{"compound": "In5GaSe6", "system": "sheet", "method": "SevenNet-0 (machine-learned potential)", "formation energy [eV per atom]": -0.5}
{"compound": "YAg4In", "space_group": "F-43m", "method": "LDA", "formation energy [eV per atom]": -0.3}